DFT-r2SCAN run on hexagonal Fe6BGe2 in P-62m, Sb substituting for Ge, 1 in every 6 substituted finished: density of states within about 0.4 eV of the Fermi level = 0.464 states/eV per atom, spin polarisation near the Fermi level = -59.45 %, net spin moment of the cell = 40.8 μB, largest spin moment on one atom = 2.565 μB
DFT-r2SCAN run on hexagonal Co3Ni2Ag in P-6m2, (11-20) facet, 3.8 Å slab finished: work function = 4.4 eV
PET-OMat-S (machine-learned potential) run on TiPt2Ga in P63/mmc finished: shear modulus (Hill average) = 46.33 GPa, Young's modulus (Hill average) = 127.9 GPa, elastic constant C11 = 269.3 GPa, elastic constant C12 = 144.3 GPa, elastic constant C13 = 122.7 GPa, elastic constant C33 = 291.4 GPa
DFT-r2SCAN run on tetragonal Ta2Mn in I4/mmm, neutral Ta vacancy defect, periodic cell with 27 atoms finished: mean outward shift of the defect site's first shell of neighbours = -0.006 Å, largest shift of a host atom = 0.129 Å
r2SCAN+D3(BJ) run on MoRu6Al5 in Immm, (001) surface, 19.0 Å film finished: density of states within about 0.2 eV of the Fermi level = 0.506 states/eV per atom
DFT-PBEsol run on FrZnBi, (11-20) film, about 9 Å thick, with As for the outermost Bi finished: mean distance to the nearest neighbour = 2.807 Å, height between the outermost atoms = 7.512 Å, distance from a replaced site to the nearest atom of the rest of the film = 2.308 Å
PET-MAD-S 1.6 (machine-learned potential) run on Y3PtPd2Sn3 in P-62m finished: shear modulus (Hill average) = 46.10 GPa, Young's modulus (Hill average) = 118.5 GPa, elastic constant C11 = 151.0 GPa, elastic constant C12 = 53.87 GPa, elastic constant C13 = 72.68 GPa, elastic constant C33 = 129.6 GPa
CAM-B3LYP run on monoclinic ordered Cs0.4Li0.6Br in C2/m, Te substituting for Br (4-fold site), 1 in every 15 substituted (remark: doubtful) finished: calculated widest gap near the Fermi level = 4.553 eV
DFT-PBEsol run on CaY2As2 in P4/mbm, (100) surface, 7.8 Å film finished: density of states within about 0.2 eV of the Fermi level = 0.608 states/eV per atom
DFT-HSE06 run on cubic Ba2SrSeO6 in Fm-3m finished: calculated widest gap near the Fermi level = 4.767 eV, calculated gap between filled and empty levels = 4.767 eV
DFT-PBEsol run on Hf3AuCu2Zn3 in P-62m, (10-10) surface, 6.0 Å film finished: density of states within about 0.2 eV of the Fermi level = 1.190 states/eV per atom
DFT-PBEsol run on cubic BaSrUNiO6 in F-43m (remark: doubtful) finished: hole mass (harmonic mean over directions) = 1.931 m_e, largest spin moment on one atom = 1.446 μB
r2SCAN+SOC run on orthorhombic SrO3 in Aea2, (010) facet, 12.9 Å slab finished: calculated band gap = 2.9 eV
DFT-PBEsol run on orthorhombic Ag2CdSnS2Se2 in Fmm2, Zn substituting for Ag, 12.5% Zn-doped finished: calculated widest gap near the Fermi level = 0.423 eV, calculated gap between filled and empty levels = 0.000 eV
GW (G₀W₀@r2SCAN) run on orthorhombic ZnSO4 in Pnma, As substituting for O (site 2 of 3), 6.25% As-doped (remark: doubtful) finished: calculated widest gap near the Fermi level = 3.006 eV
SevenNet-l3i5 (machine-learned potential) run on tetragonal Rh3Ni4 in I4/mmm finished: energy of formation = 0.0 eV per atom